Simulation summary

r²SCAN predicts that GaNd$_3$ in Pm$\bar{3}$m has a shortest Nd–Ga distance of 3.43 Å and a NN Nd–Nd separation of 3.43 Å.
r²SCAN predicts that CrWB$_2$ in Amm2 has a NN B–B separation of 1.81 Å, a shortest Cr–B distance of 2.25 Å and a shortest W–B distance of 2.29 Å.
r²SCAN gives VPt12Al3 in P4/mmm a shortest Pt–Al distance of 2.71 Å, a NN Pt–Pt separation of 2.74 Å and a shortest V–Pt distance of 2.74 Å.
r²SCAN gives CuPd$_2$Hf$_3$ in P4/mmm a shortest Hf–Cu distance of 2.81 Å and a shortest Hf–Pd distance of 2.85 Å.
r2SCAN+rVV10 gives SrAgCl4 in Pmmn a shortest Ag–Cl distance of 2.39 Å and a shortest Sr–Cl distance of 2.97 Å.
r²SCAN predicts that AlPd$_2$Hf$_2$Sb in I$\bar{4}$2d has a shortest Hf–Pd distance of 2.64 Å, a shortest Pd–Al distance of 2.68 Å and a shortest Pd–Sb distance of 2.73 Å.
r²SCAN predicts that CoRh5 in P-3m1 has a shortest Co–Rh distance of 2.58 Å and a NN Rh–Rh separation of 2.67 Å.
r²SCAN predicts that SnAu$_5$ in P$\bar{1}$ has a NN Au–Au separation of 2.90 Å and a shortest Au–Sn distance of 2.95 Å.
r²SCAN gives InCu$_8$Mg$_3$ in R3m a NN Cu–Cu separation of 2.45 Å, a shortest Mg–Cu distance of 2.87 Å and a shortest Cu–In distance of 2.89 Å.
r²SCAN gives Rh3CuB2 in Ibam a shortest Cu–B distance of 2.13 Å and a shortest Rh–B distance of 2.14 Å.
r²SCAN gives Bi$_2$TbNa$_3$S$_6$ in C2/m a shortest Tb–S distance of 2.77 Å, a shortest Bi–S distance of 2.82 Å and a shortest Na–S distance of 2.91 Å.
r²SCAN gives GaPt$_5$Ni$_2$ in Pbam a shortest Pt–Ga distance of 2.57 Å and a shortest Ni–Pt distance of 2.62 Å.
r²SCAN gives Np$_2$Al$_2$O$_5$ in P4/mmm a shortest Al–O distance of 1.87 Å and a shortest Np–O distance of 2.61 Å.
r2SCAN+rVV10 predicts that FeBa$_{12}$Si$_3$S$_{20}$ in Pm has a shortest Si–S distance of 2.10 Å, a shortest Fe–S distance of 2.20 Å, a shortest Ba–S distance of 3.02 Å and a NN S–S separation of 3.06 Å.
r²SCAN predicts that Ga$_3$PtBa in I4mm has a shortest Pt–Ga distance of 2.57 Å and a shortest Ba–Ga distance of 3.39 Å.
r2SCAN+rVV10 predicts that K3Pb2NpTe6 in C2/m has a shortest Np–Te distance of 3.05 Å, a shortest Pb–Te distance of 3.22 Å and a shortest K–Te distance of 3.47 Å.
r²SCAN gives Zn$_3$Au$_4$Mn in I4/mmm a shortest Au–Zn distance of 2.72 Å and a shortest Mn–Au distance of 2.75 Å.
r²SCAN gives CaSc4Ag5 in P4/mmm a shortest Sc–Ag distance of 2.90 Å and a shortest Ca–Ag distance of 3.22 Å.
r2SCAN+U+rVV10 predicts that C2H10MoN2O10S2 in C2/c has a shortest N–H distance of 1.03 Å, a shortest H–C distance of 1.09 Å, a shortest S–O distance of 1.44 Å and a shortest Mo–O distance of 1.70 Å.
r²SCAN predicts that Os$_2$PrB$_2$ in Fddd has a shortest Os–B distance of 2.10 Å and a shortest Pr–B distance of 2.90 Å.
r2SCAN+U gives CoEuTeO$_6$ in P$\bar{3}$1c a shortest Co–O distance of 1.91 Å, a shortest Te–O distance of 1.93 Å and a shortest Eu–O distance of 2.35 Å.
r²SCAN gives LaMg5Rh2 in Immm a shortest Mg–Rh distance of 2.65 Å and a shortest La–Rh distance of 3.05 Å.
r2SCAN+rVV10 predicts that C$_7$H$_{10}$O$_4$S$_2$ in Cc has a shortest C–H distance of 1.08 Å, a shortest C–O distance of 1.21 Å, a NN C–C separation of 1.48 Å, a shortest O–S distance of 1.49 Å and a shortest C–S distance of 1.81 Å.
r2SCAN+rVV10 predicts that PbBrCl in R$\bar{3}$m has a shortest Pb–Cl distance of 2.92 Å and a shortest Pb–Br distance of 3.04 Å.